Computed values

FePtB2 (space group Amm2)
functional: DFT (r2SCAN)
magnetization M: 0.41 μ_B/atom

GeBiSbTe4, atomically thin sheet, biaxial strain ε_∥ = +0.5%
functional: WC
effective mass of electrons: 0.09 m_0

ordered Ba0.5Ca0.5ZrO3 (space group Imm2), ε_[100] = -2.25%, uniaxial
functional: DFT-PBE
volume per atom: 14.1 Å³/atom

CoNi4Si10 (space group Immm), +2.4% biaxial strain in the (001) plane, other dimensions held
functional: DFT-PBEsol
DOS near E_F (about ±0.4 eV): 0.249 states/eV per atom
average in-plane stress (tensile positive): 8.013 GPa